Simulation summary

marcasite-type RuP2 (#58) by DFT (PBE) → elastic shear modulus 138.9 GPa, E 335 GPa
YNi4Au (#216) by DFT (r2SCAN) → elastic shear modulus 70.6 GPa, E 185 GPa
Hf2CoCuSn2 (P3m1) by DFT (r2SCAN) → elastic shear modulus 72 GPa, E 182 GPa
B32 LiAl by DFT (PBE) → elastic shear modulus 33 GPa, E 81 GPa
half-Heusler LiInSn by DFT (r2SCAN) → elastic shear modulus 28 GPa, E 69 GPa
NdPd4Sb12 (#204) by DFT (r2SCAN) → elastic shear modulus 19 GPa, E 53 GPa
SbO2F (#12) by r²SCAN+rVV10 → elastic shear modulus 50.2 GPa, E 123 GPa
Pd2HgSb2 (#11) by r²SCAN+rVV10 → elastic shear modulus 20 GPa, E 54 GPa
Ru2Os5B4 (#166) by DFT (r2SCAN) → elastic shear modulus 224 GPa, E 559 GPa
PrIrSi3 (#107) by DFT (PBE) → elastic shear modulus 65 GPa, E 166 GPa
TlNb2O4N (#11) by r²SCAN+rVV10 → elastic shear modulus 31 GPa, E 81 GPa
BaB2O4 (#60) by r²SCAN+rVV10 → elastic shear modulus 31 GPa, E 80 GPa [expt.: BaB2O4 (phase not stated): shear modulus 11 GPa, Young's modulus 30 GPa]